At the HSE06 hybrid DFT level, a rhenium atom occupying a hafnium lattice site in hafnium silicate (HfSiO₄) in #141 (atoms exchanged with reservoirs of the pure elements) (remark: a hybrid suits this metal reservoir poorly; not checked against measurements) shows a midgap formation energy of 9.45 eV, a defect charge state q (EF at midgap) of 0.00 e, a ΔEf(q = +3) with the Fermi energy at the VBM of 3.51 eV, a ΔEf(q = +2) with the Fermi energy at the VBM of 4.29 eV, a ΔEf(q = +1) with the Fermi energy at the VBM of 6.33 eV and a ΔEf(q = 0) with the Fermi energy at the VBM of 9.45 eV.
At the TASK level, an O vacancy near the interface of HfO2/SiO2 on Si(001) (model 2) (1.1 Å from the second SiO₂/HfO₂ interface, numbered 3, into amorphous HfO₂, 2 Hf + 1 Si bonded) (remark: one site in one model; one charge is only metastable; includes a wider rearrangement of the stack; not converged with the cell's size; a lower structure may be missing; the same calculation in HSE06 missed its lab check) shows an Et − Ev (+2/+1), Si of 1.96 eV.
At the HSE06-D3(BJ)//r2SCAN+rVV10 level, the reaction SiH2I2(g) → SiH2I* + I* (dissociative adsorption; SiH2I goes to the Si rest atom and I to the Si adatom) at an adatom and the nearest rest atom (bare Si and bare Si) on bare Si(111)-(2×2) surface with adatoms (1.54 nm² surface cell) (remark: r2SCAN+rVV10 missed its lab check on barriers) shows an Ea (relative to the adsorbed state) of 0.32 eV, a relative energy of the transition state (zero = separated reactants) of -0.60 eV, a reverse activation barrier Ea(rev) of 2.25 eV and an overall energy barrier (largest rise from any state to a later one) of 0.32 eV.
According to HSE06 hybrid DFT, a carbon atom occupying an oxygen lattice site neighboring a calcium atom occupying a gallium lattice site in β-gallium oxide (charge 0, spin 1/2, on the O site with 3 Ga at a mean 1.91 Å and the Ga site with 6 O at a mean 2.00 Å, about C1 symmetry, nucleus: Ga with 5 O at 1.99 to 2.08 Å and 1 C at 2.06 Å, 2.06 Å from the atom with the most spin) has a ⁶⁹Ga quadrupolar coupling constant CQ of -27.6 MHz, a η_EFG of 0.61, an atomic spin population (Voronoi partitioning) of 0.006 electrons, a PAW-sphere s spin population of the atom of -0.003 electrons and a Nd↑ − Nd↓ in the atom's PAW sphere of 0.005 electrons.
According to rev-vdW-DF2, dissociation of adsorbed MoCl into adsorbed Mo and Cl on Si-terminated Mo₃Si(110) precovered with 5.9 Si per nm² (surface cell area 1.35 nm²) (remark: this method missed its lab check on clean surfaces' barriers; the surface itself rearranges; the products may have a lower form, or attract; the top lies below the separated reactants or products) has a reverse activation energy relative to the separately adsorbed products of -0.14 eV.
According to LC-ωPBE-D3(BJ)/SMD//B3LYP-D4, the aqueous cleavage of the Ge-Si bond of GeH(SiH3)(OH)-SiH3 (a cluster model of SiGe) by OH⁻ with N(CH3)4⁺ (3 further explicit waters, etchant at 1 mol/L, its parts already together, direct path with no adduct) (remark: this method missed its lab check) has a Gibbs free energy of the reactant complex relative to the separated reactants at 25 °C of 5.0 kJ/mol, a relative Gibbs free energy of TS1 (Ge-O bond making, Ge-Si bond breaking, 25 °C, separated reactants = 0) of 95.7 kJ/mol, a free energy at 25 °C of the bond-cleaved intermediate with a new group on the centre, relative to the isolated reactants of 78.8 kJ/mol, a ΔG of TS2 vs. separated reactants (H transfer, 25 °C) of 88.5 kJ/mol and a G_rel of the product complex (25 °C, reference: infinitely separated reactants) of -0.6 kJ/mol.
According to RPBE//rev-vdW-DF2, Al(CH3)3 adsorbed on Al-terminated γ-TiAl(110) precovered with 8.8 CH3 per nm² (1.37 nm² cell) (remark: the same calculation in rev-vdW-DF2 missed its lab check on clean surfaces; the surface itself rearranges; an adsorbed state may be short-lived; it may split as it lands; the layer has a lower arrangement that the search missed; the search may have missed a lower arrangement of the layer; may include a further rebuilding of the surface; the layer is metastable) has an energy of adsorption (negative = exothermic) of 0.16 eV.
According to PBEsol on HSE06 geometries, a lanthanum atom occupying a hafnium lattice site neighboring a tungsten atom occupying a hafnium lattice site in ordered Hf₀.₅Zr₀.₅O₂ in #7 (polar orthorhombic phase, Hf and Zr in alternate (001) planes, charge -2, spin 3/2, about C1 symmetry, nucleus: Zr with 7 O at 2.05 to 2.31 Å, 3.46 Å from the atom with the most spin) (remark: hardly checked against measurements for such a metal; the isotropic part is numerically unsure by about 3 MHz; the isotropic part lacks core polarization) has a ⁹¹Zr isotropic hyperfine coupling constant of -6.73 MHz.
According to rev-vdW-DF2//r2SCAN+rVV10, the reaction O-Sn(NMe2)3* + O3 → O-Sn(NMe2)2(NMeCH2-OOOH)* (oxidant's insertion; following O-H* + Sn(NMe2)4 → O-Sn(NMe2)3* + HNMe2; the grafted Sn is bonded to one O and one OH of the surface) on rutile SnO₂(110), hydroxylated with 4.7 terminal OH/nm² and 4.7 bridging OH/nm² (1.29 nm² surface cell) (remark: not checked against measurements; one determinant describes ozone poorly; sensitive to the slab's thickness; the starting surface has a lower form) has an activation energy from an intermediate of 0.31 eV, a relative energy of the transition state (zero = separated reactants) of -0.69 eV and a ΔE‡_rev, largest rise from a minimum to a saddle of 1.82 eV.
At the r2SCAN meta-GGA level, a single Mo impurity atom in low-density glassy SiO₂ (+1 charge state, average over supercells) (remark: not checked against measurements; the glass is a bond-switching model) shows a barrier for 10 Å migration out of its deepest site of 0.77 eV.
According to DFT (PBEsol), a 6-atom Mn cluster on θ-TaN(0001), with a full layer of NH in the places of the next N (lowest flat-lying form) (remark: an idealized termination) has a minimum Mn–Mn distance within the cluster of 2.44 Å, a closest contact with a surface N atom of 2.03 Å, a Q_Bader of the cluster of 3.63 e, a cluster-projected net spin moment, Hirshfeld scheme of 0.2 μB and a metal–support adhesion energy of the whole cluster, with the free cluster held in its adsorbed shape (positive if bound) of 8.33 eV.
According to RPBE//rev-vdW-DF2, the reaction Cu(P(CH3)3)(acac)* → Cu(acac)* + P(CH3)3* on Al/Cu-terminated η2-CuAl(001) (axes b < c < a) (acac: acetylacetonate) (remark: this method puts whole depositions too far uphill) has a ΔE_rxn (species adsorbed separately) of -0.18 eV.
At the HSE06-D3(BJ)//r2SCAN+rVV10 level, the reaction O-Hf(NMe2)3* + H2O → O-Hf(NMe2)2(OH)* + HNMe2 (co-reactant's ligand exchange; following O-H* + Hf(NMe2)4 → O-Hf(NMe2)3* + HNMe2; the grafted Hf is bonded to one O and one OH of the surface) on amorphous Ta2O5 with 4.7 OH per nm² (1.27 nm² cell) (remark: not checked against measurements; one patch of a glass that a learned potential made; the starting surface has a lower form) shows an adsorption energy of the reactant before it reacts (negative values mean binding) of -0.66 eV.
According to r2SCAN+rVV10//rev-vdW-DF2, the reaction ZrCp2Cl* → ZrCpCl* + (Cp)* on Si-terminated ZrSi2(021) (axes c < a < b) (remark: the same calculation in rev-vdW-DF2 missed its lab check; DFT didn't follow the whole path) has an activation barrier relative to the adsorbed reactant of 1.15 eV.
According to r2SCAN+rVV10, one H2O molecule in a-TiSi₂O₆ (lowest-energy interstitial site of one cell, centre 2.14 Å from the nearest pristine host atom, shortest contact with the host O···Ti 2.24 Å) (remark: not checked against measurements; a learned potential made the glass; bonds of the glass change) has a binding energy of the dissolved species in the host (free gas as zero, negative if bound) of -0.91 eV and a zero-point correction to the dissolution energy of 0.10 eV.
At the r2SCAN+rVV10 level, initially clean amorphous Al₂O₃ after adsorption of 9.9 HBr/nm² (1.11 nm² surface cell) (remark: a rebuilt layer, which a real surface needn't reach; from a provisional projection; one patch of a glass that a learned potential made) shows a ⟨ICOHP⟩ of intact O–Al back bonds, before modification, surface O sites taking up 1 added H of -6.14 eV and an average O-Al back-bond ICOHP after surface modification (unbroken bonds, surface O with 1 added H) of -5.34 eV.